Calculated properties

According to PBE, In2AlGaAs2Sb2 (Pm) has an average volume per atom of 29.8 A^3/atom.
According to r²SCAN, Ru2Rh3NiAl6 (Pmmm) has an average volume per atom of 13.0 A^3/atom.
At the PBEsol level, ZrTi2N3 (P-3m1) shows an average volume per atom of 10.1 A^3/atom.
At the MACE-MPA-0 (machine-learned potential) level, SrZn2Si2 (Imm2) shows an average volume per atom of 19.7 A^3/atom.
According to PBE, TiCrAlC (P-3m1) has an average volume per atom of 12.5 A^3/atom.
According to PET-OMAD-S+D3(BJ) (machine-learned potential), Cd3ZnTeSe3 (Amm2) has an average volume per atom of 27.1 A^3/atom.
According to r2SCAN+D3(BJ), W2SSe3 (Pmn21) has an average volume per atom of 19.9 A^3/atom.
According to r²SCAN, AlIn2GaTe4 (I222) has an average volume per atom of 30.8 A^3/atom.
At the PET-OMat-S+D3(BJ) (machine-learned potential) level, Bi2Sb2SeTe5 (Pm) shows an average volume per atom of 31.8 A^3/atom.
At the PBE level, VNbN2 (P3m1) shows an average volume per atom of 12.0 A^3/atom.
According to PBEsol, HfTeHF (Pmmm) has an average volume per atom of 21.8 A^3/atom.
According to PBE, Fe2CuNi (P4/mmm) has an average volume per atom of 11.7 A^3/atom.
According to PBE, LaYTaNbO8 (C2) has an average volume per atom of 13.4 A^3/atom.
At the PBEsol level, Pd6Si2Ge (P-6) shows an average volume per atom of 14.2 A^3/atom.
According to PET-OMat-S (machine-learned potential), Ta3Nb2C5 (Immm) has an average volume per atom of 11.3 A^3/atom.
At the PET-MAD-S 1.6 (machine-learned potential) level, Ge3CSi12 (I-4m2) shows an average volume per atom of 19.1 A^3/atom.